SeSnTe, I atom occupying a Se lattice site in a sheet, 25% I | PBEsol | density of states N(E) averaged over approximately E_F ± 0.4 eV: 0.331 states/eV per atom
Al₅Ni₃ (C2/m) | r2SCAN | density of states N(E) averaged over approximately E_F ± 0.4 eV: 0.375 states/eV per atom
ZrWN2 (P-6m2), neutral N vacancy (next to 2 W and 3 Zr), 32-atom cell | r2SCAN | density of states N(E) averaged over approximately E_F ± 0.4 eV: 0.356 states/eV per atom
LiPt₇ (Fm3̄m) | PBEsol | density of states N(E) averaged over approximately E_F ± 0.4 eV: 0.966 states/eV per atom
WMoTe4, sheet | rSCAN | density of states N(E) averaged over approximately E_F ± 0.4 eV: 0.199 states/eV per atom
Mg5Au2Zn5 (Pm) | PBE | density of states N(E) averaged over approximately E_F ± 0.4 eV: 0.326 states/eV per atom
SiC (silicon carbide) (I4/mmm), neutral vacancy on the Si sublattice, under +2% of biaxial strain in the (001) plane, 32-atom cell | GFN1-xTB (tight binding) | density of states N(E) averaged over approximately E_F ± 0.4 eV: 0.353 states/eV per atom
SnGe (F-43m) | PBE | density of states N(E) averaged over approximately E_F ± 0.4 eV: 0.080 states/eV per atom
Al₂CaSi₂ (P3̄m1) | PBE | density of states N(E) averaged over approximately E_F ± 0.4 eV: 0.128 states/eV per atom
Mo₃N₄W (P6̄m2), neutral vacancy on the N sublattice (next to 6 Mo), 32-atom cell | PBE | density of states N(E) averaged over approximately E_F ± 0.4 eV: 0.428 states/eV per atom
NbPt₂Si₃ (Pmc2₁), Ti atom occupying a Nb lattice site, 1 in 4 | r2SCAN | density of states N(E) averaged over approximately E_F ± 0.4 eV: 0.329 states/eV per atom
Hg₃Li (P6₃/mmc), neutral vacancy on the Li sublattice, under +1.2% of biaxial strain in the (0001) plane, 24-atom cell | PBE+D3 | density of states N(E) averaged over approximately E_F ± 0.4 eV: 0.293 states/eV per atom